## RbK2LaCl6 (R3), +4.5% uniaxial strain along [0001]
r2SCAN meta-GGA results
mean atomic volume: 36.7 Å3/atom

## L12 Fe3Pt (Pm-3m), -1.5% biaxial strain in the (111) plane
HSE06 hybrid DFT results
magnetic moment per atom: 2.45 μB/atom
experiment: unstrained Fe3Pt (Cu3Au (L1_2) type, ordered, Pm-3m): saturation moment per atom = 2.2 μB (extrapolated to 0 K, magnetization)

## ordered Mg<sub>0.5</sub>Cd<sub>0.5</sub>O (No. 166), +2.4% biaxial strain parallel to (0001)
revM06 results
theoretical smallest valence-to-conduction band gap at the same k-point: 5.348 eV

## InGa<sub>5</sub>Sb<sub>6</sub> (No. 156), -2% biaxial strain parallel to (10-10)
HSE12s results
mean atomic volume: 29.0 Å3/atom

## Hf<sub>8</sub>Fe<sub>3</sub>Ni (No. 89)
PET-OMat-S (machine-learned potential) results
lowest zone-centre optic mode frequency (negative when imaginary): 60.51 cm⁻¹

## Ti<sub>3</sub>Au (No. 63)
optPBE-vdW results
theoretical E<sub>gap</sub>: 0.00 eV
experiment: Ti3Au (A15, Pm-3n): band gap = 0 eV (a metal, no gap)

## PdIn<sub>2</sub> (No. 225)
DFT (PBEsol) results
bulk resistivity at room temperature: 5.8 μΩ·cm

## CsIF6 (R-3), -1% biaxial strain in the (10-10) plane
r2SCAN meta-GGA results
lowest zone-centre optic mode frequency (negative when imaginary): -80.36 cm⁻¹
average high-frequency dielectric constant: 2.360
orientationally averaged refractive index in the long-wavelength limit: 1.536

## NbPt<sub>2</sub>Zn<sub>3</sub> (No. 123), constrained to the NbNi<sub>2</sub>Zn<sub>3</sub> lattice
DFT (PBEsol) results
(ρλ)_c: 17.82 10⁻¹⁶ Ω m²

## ordered ZrS<sub>1.5</sub>Se<sub>0.5</sub> (No. 164)
MACE-MPA-0+D3(BJ) (machine-learned potential) results
Voigt–Reuss–Hill shear modulus: 23.65 GPa
Hill Young's modulus E<sub>H</sub>: 59.20 GPa
elastic stiffness c11: 141.6 GPa
elastic stiffness c12: 27.79 GPa
elastic stiffness c13: 11.94 GPa
elastic stiffness c33: 39.73 GPa

## MgHg<sub>3</sub>S<sub>2</sub>Te<sub>2</sub> (No. 160), +2% biaxial strain parallel to (0001)
vdW-DF2 results
mean atomic volume: 34.8 Å3/atom

## Rb<sub>2</sub>CsNbO<sub>4</sub> (No. 121)
DFT (PBEsol) results
formation energy per atom: -2.18 eV per atom